Compound  Symmetry  System  Theory  Remark  Result
MnSe  C2/m  neutral Se interstitial, under +2% of biaxial strain in the (11-20) plane, 36-atom cell  DFT (PBEsol)  doubtful  total spin moment ms of the cell 0.000 Bohr magnetons
(010)-oriented α-CdP₂ surface  -  t_film = 8.2 Å  HSE06@PBE  -  electron affinity χ 3.96 eV
trigonal GaAlPAs  #156  neutral native As interstitial (Asᵢ), calculated in a cell of 36 atoms  DFT (r2SCAN)  -  largest displacement of a host atom 1.124 Å
MgGe₅O₆  -  2D sheet  DFT (r2SCAN)  doubtful  ionization energy 5.69 eV
(110)-oriented tetragonal CrTiHfN₃ surface  #107  t_film = 4.3 Å  DFT (PBEsol)  -  near-Fermi-level density of states (DOS, window half-width ≈ 0.2 eV) 0.391 states/eV per atom; spin polarization around the Fermi energy -12.85 %; highest spin moment of any atom 1.448 Bohr magnetons
LaIrSi3  I4mm  neutral Si vacancy (5-fold site), 25-atom cell  DFT (r2SCAN)  -  average outward movement of the atoms coordinating the defect site 0.201 Å; largest displacement of a host atom 0.251 Å
(001)-oriented monoclinic PdP₂ surface  #15  t_film = 12.4 Å  DFT (r2SCAN)  doubtful: it includes the strain energy of another functional's geometry  surface energy γ 1.72 J/m^2
(110)-oriented B1 ScS surface  -  t_film = 3.6 Å  DFT (r2SCAN)  -  surface energy γ 1.11 J/m^2
rhombohedral CoNi  #166  -  EAM (force field)  -  cell volume per atom 11.0 Å³/atom
cubic PtIn₂  #225  Ir at the Pt position (IrPt), site fraction 1/8  DFT (PBE)  doubtful: it includes the strain energy of another functional's geometry  substitutional energy 1.05 eV
PbGa2GeTe2  C2/m  sheet, 2 layers  rev-vdW-DF2  -  near-Fermi-level density of states (DOS, window half-width ≈ 0.2 eV) 0.079 states/eV per atom
Tl2O  R-3m  sheet, 1 layer  PBE+D3(BJ)  -  avg. NN distance rNN 2.559 Å; out-of-plane distance between the outermost atoms 3.074 Å; unit-cell parameter a 3.543 Å